1. 2H-AlN, substitutional Sc on the Al site complexed with substitutional Ca on the Al site, charge +1, spin 1, about Cs symmetry, nucleus: N with 4 Al at 1.85 to 1.90 Å, 2.8 Å from the atom with the most spin, mean of 2 alike: HSE ¹⁴N Fermi contact hyperfine constant 1.68 MHz, ¹⁴N dipolar HFCC A_dip (A∥ = A_iso + 2A_dip) 1.65 MHz, ¹⁴N NQCC 0.15 MHz, η 0.27, Voronoi atomic spin population ρ 0.057 electrons, spin-up minus spin-down s occupation in the atom's PAW sphere 0.002 electrons
2. amorphous In-Ga-Zn oxide (In:Ga:Zn = 2:3:1), O atom (bonded to 1 In and 2 Ga at 1.85 to 2.19 Å), defect-free, quenched sample 3: r²SCAN (remark: such values missed their lab check; a learned potential made the glass) ¹⁷O quadrupole coupling C_Q (eQV_zz/h) 5.76 MHz, quadrupole asymmetry parameter η 0.44
3. amorphous indium gallium oxide with an atomic In:Ga ratio of 1:1, O atom (bonded to 2 In and 1 Ga at 1.89 to 2.16 Å), sample 5, generated by quenching, no defect introduced: HSE06 on r²SCAN geometries (remark: such values missed their lab check; a learned potential made the glass) ¹⁷O quadrupole coupling C_Q (eQV_zz/h) 6.00 MHz
4. reaction WCl₅(gas) + 5/4 N₂H₄(gas) ⟶ W(solid) + 5/4 N₂(gas) + 5 HCl(gas): RPBE//rev-vdW-DF2 (remark: this method missed its lab check, putting depositions too far uphill) electronic energy change of the reaction, ΔE 0.03 eV, free energy change of the reaction at 200 °C, 1 bar of each gas -3.06 eV, free energy change of the reaction at 300 °C, 1 bar of each gas -3.58 eV, free energy change of the reaction at 400 °C, 1 bar of each gas -4.10 eV